## CH3CHOH(ads) on CH2CHCH2-precovered Ru(0001) with a CH2CHCH2 areal density of 2.9 × 10^14 cm⁻², slab cell with a surface area of 1.02 nm²
rev-vdW-DF2 results
d(O–H) in the adsorbate: 0.99 Å